Task: estimate the HSE06 result for a (001) slab of triclinic V2Ni13 (P-1) (film 12.3 angstroms in thickness).
Answer: theoretical band gap 0.00 eV

Q: What does MACE-MPA-0 (machine-learned potential) give for monoclinic BaSbAsP (C2)?
A: The volume is 29.8 Å³ per atom.

Task: estimate the rVV10 result for tetragonal Zn4Te3Se (I4mm).
Answer: formation energy -0.33 eV per atom

Q: What does HSE06+D3(BJ) give for monoclinic Sb4SeSTe4 (Pm)?
A: The theoretical band gap is 0.26 eV.

Q: What does PBEsol give for AgBO2 (C2/c)?
A: The transverse speed of sound in a polycrystal is 2.246 km/s and the elastic Debye temperature is 328.0 K.

Q: What does r²SCAN give for a (001) slab of monoclinic InGa2AlS6 (C2/c) (film 12.4 angstroms in thickness)?
A: The electron affinity is 4.69 eV.

Q: What does HSE06 give for a Si(Sn) center in tetragonal SnS2 (tin disulfide) (I4_1/amd) (1 out of 8) (remark: doubtful: it includes the strain energy of another functional's geometry)?
A: The substitution energy is -0.16 eV.

Task: estimate the BEEF-vdW result for a Zn(Ti) center in 1T-titanium ditelluride (P-3m1) (1 out of 9).
Answer: density of states within about 0.4 eV of the Fermi level 0.544 states/eV per atom

Q: What does HISS give for a (001) slab of monoclinic La2GaN3 (C2/c) (film 17.8 angstroms in thickness)?
A: The ionization potential is 4.73 eV.

Task: estimate the r²SCAN+SOC result for a (110) slab of tetragonal Ca2PdIn (P4/mmm) (film 7.4 angstroms in thickness).
Answer: density of states within about 0.2 eV of the Fermi level 0.683 states/eV per atom

Q: What does HSE06 give for a (10-10) slab of trigonal Ti2N (dititanium nitride) (P-31m) (film 11.8 angstroms in thickness)?
A: The work function is 3.10 eV.

Q: What does r²SCAN give for a H(i)^{0} center in hexagonal CaF2 (calcium fluoride) (P-62m) (27 atoms per supercell)?
A: The net spin moment of the cell is 1 μB.

Q: What does r²SCAN give for Ag8Hg4Sn4S11ClSe4 (Cm)?
A: The lattice constant a is 14.68 Å, the lattice constant b is 16.43 Å and the lattice constant c is 8.468 Å.

In the lab, undoped FeSi2 (β, Cmce) shows a band gap of 0.85 eV (direct).
Q: What does HSE06 give for Be substituting for Si (site 1 of 2) in FeSi2 (Cmce) (6.25% Be)?
A: The theoretical widest gap near the Fermi level is 1.012 eV, the theoretical gap between filled and empty levels is 1.012 eV, the net spin moment of the cell is 2 μB and the largest spin moment on one atom is 1.701 μB.

Q: What does r²SCAN give for orthorhombic CoPd3PtNi4 (Fmm2)?
A: The density is 11.60 g/cm³, the mean distance to the nearest neighbour is 2.553 Å, the lattice constant a is 3.685 Å, the lattice constant b is 11.20 Å, the lattice constant c is 11.21 Å and the mean distance from Pt to its 12 nearest neighbours is 2.638 Å.

Q: What does HSE06 give for Cu substituting for Zn in YZnGe (P63/mmc) (1 in 12)?
A: The density of states within about 0.4 eV of the Fermi level is 0.176 states/eV per atom.